Hf4SnS8Te2 (P3m1); optB86b-vdW; N(E) within ~0.4 eV of E$_F$ 0.303 states/eV per atom
Fe$_3$Rh$_4$Si (#139); HISS; N(E) within ~0.4 eV of E$_F$ 0.197 states/eV per atom; max. atomic spin moment m$_s$ 3.827 μ_B
Ag$_{12}$Bi$_3$Sn (#123); DFT (PBEsol); N(E) within ~0.4 eV of E$_F$ 0.310 states/eV per atom; G$_H$ 22.29 GPa; E$_{VRH}$ 61.99 GPa; C$_{11}$ 123.8 GPa; C$_{12}$ 67.72 GPa; C$_{13}$ 88.91 GPa
Pd$_2$Cu$_{13}$ (#2); DFT (PBEsol); N(E) within ~0.4 eV of E$_F$ 0.325 states/eV per atom; G$_H$ 56.39 GPa; E$_{VRH}$ 152.7 GPa; Voigt-Reuss-Hill Poisson ratio ν$_{VRH}$ 0.354; polycrystalline P-wave velocity 5.054 km/s; isotropic aggregate V$_S$ 2.405 km/s
NbWC2 (Pmm2), +2% uniaxial strain along [100]; DFT (r2SCAN); N(E) within ~0.4 eV of E$_F$ 0.507 states/eV per atom; strain energy 9.957 meV atom⁻¹; uniaxial normal stress (compression negative) 14.66 GPa
TaRu4Al3 (Cmmm); DFT (r2SCAN) (remark: doubtful); N(E) within ~0.4 eV of E$_F$ 0.482 states/eV per atom
Ir$_2$Pb$_5$ (#15), lattice parameters set to Ir$_2$In$_5$ values; HSE12s; N(E) within ~0.4 eV of E$_F$ 0.435 states/eV per atom
AgSnBi (#216); DFT (PBEsol) (remark: doubtful: the k-mesh, or the interpolation on it, may be too coarse); N(E) within ~0.4 eV of E$_F$ 0.468 states/eV per atom
Ti$_{12}$Cu$_3$Ni (#139), under uniaxial strain of +2% in the [110] direction; optB88-vdW; N(E) within ~0.4 eV of E$_F$ 1.101 states/eV per atom
GePbC$_2$ (#156), pressure: 2 GPa; rev-vdW-DF2; N(E) within ~0.4 eV of E$_F$ 0.127 states/eV per atom
Sc8BiSbTe6 (Fmm2), -1% uniaxial strain along [010]; hybrid DFT (HSE06); N(E) within ~0.4 eV of E$_F$ 0.427 states/eV per atom
ordered In$_{0.5}$Ga$_{0.5}$Se (#227); rSCAN; N(E) within ~0.4 eV of E$_F$ 0.284 states/eV per atom